According to DFT-PBEsol, AuPb in P2_1/m has a cell volume per atom of 23.4 Å^3/atom.
At the r²SCAN+rVV10 level, AlBN2 in Cm (under biaxial strain of +0.75% in the (001) plane) shows a cell volume per atom of 9.0 Å^3/atom.
At the CHGNet 0.3.0 (machine-learned potential) level, cubic perovskite cesium calcium tribromide in Pm-3m (-0.5% uniaxial strain parallel to [001]) shows a cell volume per atom of 38.5 Å^3/atom.
At the r²SCAN+rVV10 level, Au4MgY in F-43m shows a cell volume per atom of 19.7 Å^3/atom.